First-principles data

compound	symmetry	functional	energy of mixing from Ba2ZrTiO6 and Ba2ZrHfO6 in the P4mm structure [meV/atom]
tetragonal ordered BaZr0.5Hf0.25Ti0.25O3	I4mm	r²SCAN	8.324